First-principles data

Formula; Symmetry; System; Functional; Result; experiment
w-BN; P63mc; (11-20) surface, 6.4 Å film; PBE; computed band gap 3.63 eV; bulk BN (hexagonal, P63/mmc): band gap 6.4 eV (approximate)
Pd2Au3; C2/m; -; PBEsol; shortest distance between two atoms 2.794 Å; -